Calculated properties

DFT (PBEsol) run on TaPbS2 in P63/mmc finished: volume = 21.2 Å³/atom